Computed values

- α-cristobalite SiO₂(101) with a single-silanol density of 4.9 nm⁻², band of the Si-O stretch of OH bonded to Hf and Si (mixed with the motion of the slab's own bonds; one mode per cell) at the reacting site after the step Hf-O-H* + HfCl4 → Hf-O-HfCl3* + HCl (earlier: HfCl4 binds at O-H and loses Cl as HCl, then H2O replaces the grafted group's Cl with OH, releasing HCl (three times)), 1.6 nm² cell: rev-vdW-DF2 (remark: not checked against measurements; the product may have lower forms; less sure, as it couples to atoms that were held) IIR per cell (E ⊥ surface) 4.3 km/mol
- otherwise hydrogen-saturated 2×1 silicon (001) surface, band of the rock of CH3 bonded to Si (mixed with the wag of SiH2 bonded to C and Ge; Si-C stretch of CH3 bonded to Si; the lower in wavenumber of 2 such; one mode per cell) at the reacting site after the step SiH3CH3(g) → SiH2CH3* + H* (at the two atoms of one dimer (bare Ge and bare Ge)), 2.4 nm² cell: r²SCAN+rVV10 (remark: not checked against measurements; this method's intensities are noisy on Si and Ge, and weak ones by twofold or more; the product may have lower forms) IIR per cell (E ⊥ surface) 4.3 km/mol